First-principles data

| Compound | Functional | Shortest distance to an Si atom at the transition state of the lowest-barrier hop [Å] | z_TS − z_top(clean) for the lowest-barrier hop [Å] | Bader charge at the transition state of the lowest-barrier hop [e] | abs(m_s) of the adatom from Hirshfeld partitioning, saddle point of the lowest-barrier hop [μB] |
|---|---|---|---|---|---|
| isolated Ag_ad on Cl:Si(100)-(2×1) (one Si–Cl bond per dimer atom) | r2SCAN+rVV10 | 2.75 | -1.92 | 0.18 | 0.20 |